Task: estimate the HSE06 result for Au2Sn (I4/mmm, No. 139).
Answer: computed energy band gap 0.00 eV

Q: What does r²SCAN give for Ba3Sc2O5Te (P4/mmm, No. 123)?
A: The rigidity modulus is 48.0 GPa, the E-modulus is 120 GPa, the Poisson's coefficient ν is 0.25, the crystal density is 5.62 g/cc, the bulk modulus of elasticity is 76.6 GPa and the universal anisotropy index A^U is 0.56.

Q: What does r²SCAN give for Ru5AuAl6 (Immm)?
A: The reflectivity for light of wavelength 450 nm is 42 %, the reflectivity for light of wavelength 550 nm is 39 %, the reflectivity for light of wavelength 633 nm is 35 % and the reflectivity for light of wavelength 650 nm is 35 %.

Task: estimate the r²SCAN result for Sr2Pt3CuSb4 (P-4m2).
Answer: ΔHf -0.78 eV/atom

Q: What does r²SCAN give for ScPd4Cu (C2/m, No. 12)?
A: The distance between the nearest palladium and copper atoms is 2.68 Å and the distance between the nearest scandium and palladium atoms is 2.72 Å.

Task: estimate the r2SCAN shifted to the HSE06 gap result for Ca2GaNbO6 (C2/m).
Answer: E_onset (direct absorption, α = 1/μm) 5.38 eV, computed absorption onset relative to the band gap 0.32 eV, E_onset (direct absorption, α = 10/μm) 5.55 eV, direct contribution to the absorption coefficient at 589 nm 0.00 per μm and η_max of an ideal 0.5 μm thick solar cell (direct transitions only) 0.0 %

Task: estimate the GW (G₀W₀@r2SCAN) result for PbReO4Cl (Pmn21, No. 31).
Answer: Z_VBM 0.78 and CBM quasiparticle weight Z 0.79

Q: What does r2SCAN+rVV10 give for C14H11NO2 (P-1, No. 2)?
A: The computed energy band gap is 2.29 eV.